Calculations on Mg substituting for Al in θ-Al2O3 (space group C2/m) (charge +1, spin 1, on the Al site with 6 O at a mean 1.93 Å, about Cs symmetry, nucleus: Al with 6 O at 1.87 to 1.97 Å, 1.97 Å from the atom with the most spin, mean of 2 alike) with PBEsol on HSE06 geometries yield a ²⁷Al nuclear quadrupole coupling constant (NQCC) of 2.88 MHz and a spin density integrated over the atom's Voronoi cell of -0.004 electrons.

With DD-PBE0 on HSE06 geometries, we obtain for a pair made of Sc substituting for Al and Be substituting for Al in AlN (charge 0, spin 1/2, about C1 symmetry, nucleus: Al with 4 N at 1.87 to 1.90 Å, 1.88 Å from the atom with the most spin, the higher in isotropic coupling's size of 2 such) a ²⁷Al nuclear quadrupole coupling constant (NQCC) of 5.00 MHz and a spin density integrated over the atom's Voronoi cell of -0.002 electrons.